{"compound": "Li4LuSc3Te8", "space_group": "C2/m", "method": "SCAN", "orientationally averaged effective hole mass (harmonic average) [m_e]": 0.263}
{"compound": "Pt2NiAgTi8", "space_group": "P2/m", "method": "HSE06 hybrid DFT", "theoretical bandgap [eV]": 0.00}